Computed values

## titanium(III) nitride (space group #225), Heᵢ defect, in equilibrium with helium at 1 bar, assuming no compound precipitates
RPBE on rescaled r2SCAN geometries results
remark: not checked against measurements
log10 of the solubility in He atoms per host atom (100 °C): -76.5
log10 of the solubility in He atoms per host atom (400 °C): -45.4
log10 of the solubility in He atoms per host atom (800 °C): -31.0

## titanium disilicide (space group #70), Heᵢ defect, in equilibrium with helium at 1 bar, assuming no compound precipitates
RPBE on rescaled r2SCAN geometries results
remark: not checked against measurements
log10 of the solubility in He atoms per host atom (100 °C): -61.2
log10 of the solubility in He atoms per host atom (400 °C): -36.6
log10 of the solubility in He atoms per host atom (800 °C): -25.1